{"formula": "Ni5SrP3", "sg": "#63", "case": "r2SCAN structure, axes a < c < b", "xc": "r²SCAN + Boltzmann transport with a constant relaxation time", "remark": "this method missed its lab check on Hall coefficients for a constant mean free path; a component's sign depends on the scattering that is assumed", "ordinary weak-field Hall coefficient at 295 K (negative if electron-like) (field along a) [×10⁻¹⁰ m³/C]": 3.97, "ordinary weak-field Hall coefficient at 295 K (negative if electron-like) (field along b) [×10⁻¹⁰ m³/C]": 0.079, "ordinary weak-field Hall coefficient at 295 K (negative if electron-like) (field along c) [×10⁻¹⁰ m³/C]": 3.32, "ordinary weak-field Hall coefficient at 295 K (negative if electron-like) (averaged over directions) [×10⁻¹⁰ m³/C]": 2.46}